Calculated properties

formula & symmetry & system & functional & ¹³C hyperfine A-tensor eigenvalue closest to zero [MHz] & intermediate-magnitude principal value of the ¹³C hyperfine tensor [MHz] & ¹³C hyperfine principal value A$_{zz}$ (largest in magnitude) [MHz] & core-polarization correction to the ¹³C Fermi-contact hyperfine coupling [MHz] \\
\hline
4H-SiC & P6$_{3}$mc & N–H complex ($\mathrm{N_{i}}$–$\mathrm{H_{i}}$), 4H polytype, charge +1, spin 1/2, about Cs symmetry, nucleus: C with 4 Si at 1.84 to 1.91 Å, 2.7 Å from the atom with the most spin, mean of 2 alike & HSE06 hybrid DFT & 11.8 & 11.9 & 21.5 & -2.95 \\